First-principles data

At the rev-vdW-DF2//r²SCAN+rVV10 level, a neutral Zn atom on Ga's site in H-capped GaP(001)-2×2 (dimers with one H each, 1.18 nm² simulation cell) (remark: r2SCAN+rVV10 missed its lab check) shows a segregation energy from the tenth atomic layer to the second atomic layer (negative if favourable) of -0.17 eV, a segregation energy from the tenth atomic layer to the fourth atomic layer (negative if favourable) of -0.17 eV, a segregation energy from the tenth atomic layer to the sixth atomic layer (negative if favourable) of 0.01 eV and a segregation energy from the tenth atomic layer to the eighth atomic layer (negative if favourable) of -0.02 eV. According to HSE06-D3(BJ)//r²SCAN+rVV10, a neutral Al atom on Ga's site in H-covered GaP(001)-2×2 (one H on each dimer, 1.18 nm² cell) (remark: r2SCAN+rVV10 missed its lab check) has a segregation energy from the tenth atomic layer to the second atomic layer (negative if favourable) of 0.03 eV, a segregation energy from the tenth atomic layer to the fourth atomic layer (negative if favourable) of -0.01 eV, a segregation energy from the tenth atomic layer to the sixth atomic layer (negative if favourable) of 0.00 eV and a segregation energy from the tenth atomic layer to the eighth atomic layer (negative if favourable) of 0.00 eV.